Simulation summary

Sc4AuAg2In (space group #166) was studied in r²SCAN, where its a equals 4.871 Å, its c-axis length equals 23.79 Å, its calculated density equals 7.207 g/cm^3 and its average nearest-neighbor distance equals 2.902 Å.
CO2 (space group C2/c) (at 3 GPa) was studied in r2SCAN+D3(BJ), where its a equals 5.699 Å, its unit cell dimension b equals 5.766 Å, its calculated density equals 1.972 g/cm^3, its average nearest-neighbor distance equals 1.158 Å, its d_min(C–first shell) equals 1.158 Å and its maximum distance from C to its first-shell neighbors equals 1.158 Å. When CO2 (dry ice, Pa-3) at ambient pressure is measured, the density is 1560 kg/m³.
Pt4SSe6Te (space group #156) was studied in r2SCAN+D3(BJ), where its a equals 3.747 Å, its c-axis length equals 20.85 Å, its calculated density equals 9.262 g/cm^3 and its average nearest-neighbor distance equals 2.517 Å.
MgAg2GeTe4 (space group #121) was studied in HSE06, where its a equals 6.331 Å, its c-axis length equals 12.79 Å, its calculated density equals 5.329 g/cm^3 and its average nearest-neighbor distance equals 2.682 Å.
Within HSE06, B3 MgSe is found to have an a of 5.954 Å, a calculated density of 3.251 g/cm^3, an average nearest-neighbor distance of 2.578 Å, a d_min(Mg–first shell) of 2.578 Å and a maximum distance from Mg to its first-shell neighbors of 2.578 Å. In experiments on MgSe (rock salt, Fm-3m), the density is 4.21 g/cm³.
Within r²SCAN, TaNb3As4Se4 (space group #5) (P = 2.5 GPa) is found to have an a of 6.224 Å, a unit cell dimension b of 12.23 Å, a c-axis length of 6.223 Å, a calculated density of 7.992 g/cm^3, an average nearest-neighbor distance of 2.620 Å and a d_min(Nb–first shell) of 2.665 Å.
Within GGA-PBEsol, Fe4NiGa2 (space group #166) (+0.75% isotropic strain within the (0001) plane) is found to have an a of 4.036 Å, a c-axis length of 17.47 Å, a calculated density of 8.521 g/cm^3, an average nearest-neighbor distance of 2.429 Å, a d_min(Fe–first shell) of 2.357 Å and a maximum distance from Fe to its first-shell neighbors of 2.904 Å.
Within r2SCAN+rVV10, ScSb3Se6 (space group #166) (-0.5% isotropic strain within the (0001) plane) is found to have an a of 3.968 Å, a c-axis length of 116.4 Å, a calculated density of 5.551 g/cm^3, an average nearest-neighbor distance of 2.773 Å, a d_min(Sc–first shell) of 2.626 Å and a maximum distance from Sc to its first-shell neighbors of 2.865 Å.
C4H6N4O3Se2 (space group P-1) (at 3 GPa) was studied in HSE06+D3, where its a equals 5.223 Å, its unit cell dimension b equals 8.581 Å, its c-axis length equals 9.046 Å, its calculated density equals 2.772 g/cm^3, its average nearest-neighbor distance equals 1.256 Å and its d_min(O–first shell) equals 1.236 Å.
Within rVV10, MnTaSe3 (space group #11) is found to have an a of 7.017 Å, a unit cell dimension b of 3.460 Å, a c-axis length of 9.363 Å, a calculated density of 7.367 g/cm^3, an average nearest-neighbor distance of 2.540 Å and a β angle of the conventional unit cell of 110.3 deg.
Within r²SCAN, Sr2Ca2AsBiO (space group #107) (-1.5% isotropic strain within the (110) plane) is found to have an a of 4.703 Å, a c-axis length of 16.60 Å, a calculated density of 5.025 g/cm^3, an average nearest-neighbor distance of 2.735 Å, a d_min(Sr–first shell) of 2.555 Å and a maximum distance from Sr to its first-shell neighbors of 3.430 Å.
MnFe (space group #65) (+2.4% isotropic strain within the (010) plane) was studied in GGA-PBEsol (remark: doubtful), where its a equals 3.551 Å, its unit cell dimension b equals 10.12 Å, its c-axis length equals 3.556 Å, its calculated density equals 8.633 g/cm^3, its average nearest-neighbor distance equals 2.433 Å and its d_min(Mn–first shell) equals 2.436 Å.